Computed values

ZrCp(NMe2)3 adsorbed on bare Ta(110), coverage 0.81 per nm², intact
functional: rev-vdW-DF2
remark: partly dissociated, with a bond stretched by over 18%; at best metastable, as a reacted form is lower in r2SCAN+rVV10
shortest bond from adsorbate Zr to surface Ta: 3.01 angstrom